crystal & symmetry & theory & volume [Å³ per atom] \\
\hline
Al$_3$Pt$_2$ & P-3m1 & r2SCAN meta-GGA & 15.9 \\